Computed values

Compound  Symmetry  Method  Mean atomic volume [Å^3/atom]
yttrium monosilicide  No. 11  DFT (r2SCAN)  21.7